Simulation summary

Compound, Symmetry, Case, Theory, Computed smallest direct gap [eV]
Ag5H4F, R-3m, on the lattice of Na5H4F, hybrid DFT (HSE06), 1.480